formula  case  method  quadrupole coupling eQVzz/h of ⁶⁹Ga [MHz]  net spin on the atom (in its Voronoi cell) [electrons]
GaN (gallium mononitride)  $\mathrm{Sr_{Ga}}$, charge 0, spin 1/2, about Cs symmetry, nucleus: Ga with 4 N at 1.94 to 2.00 Å, 4.94 Å from the atom with the most spin  r²SCAN on HSE06 geometries  9.76  0.000